Computed values

We ran HSE06+D3(BJ) on V_Se near the a-Al2O3/1L-WSe2 interface (depth 1.6 Å in the WSe2 monolayer from interface 1, 3 W neighbours) (remark: one site in one model; includes a wider rearrangement of the stack; this method missed its lab check) and found that its vertical 0 → -1 transition level above the valence band maximum of monolayer WSe2 is 1.52 eV, its Franck-Condon relaxation energy in charge state -1 after the vertical transition from 0 is 0.29 eV, its vertical -1 → 0 transition level above the valence band maximum of monolayer WSe2 is 0.94 eV, its Franck-Condon relaxation energy in charge state 0 after the vertical transition from -1 is 0.29 eV and its 1D configuration coordinate offset ΔQ, charge states 0/-1 is 3.6 amu^½ Å.